1. Be17Ta2 (space group R-3m), (12-32) face: DFT-r2SCAN γ_surf 2.79 J/m²
2. Co13Fe2 (space group C2/m), (60-1) face: DFT-r2SCAN γ_surf 2.49 J/m²
3. zinc-blende BP (space group F-43m), (100) face: r2SCAN+rVV10 (remark: may be polar) γ_surf 2.64 J/m²
4. Nb2Bi2SrO9 (space group Cmc21), (511) face: DFT-r2SCAN γ_surf 0.92 J/m²
5. SnFe5 (space group C2/m), (11-2) face: DFT-r2SCAN γ_surf 1.84 J/m²
6. TiTe3 (space group P21/m), (10-2) face: optB86b-vdW γ_surf 0.31 J/m²
7. Zn4Mg8Pr (space group I4/mmm), (111) face: DFT-r2SCAN γ_surf 0.96 J/m²
8. NaGeP (space group P63mc), (10-13) surface: r2SCAN+rVV10 (remark: may be polar) γ_surf 0.84 J/m²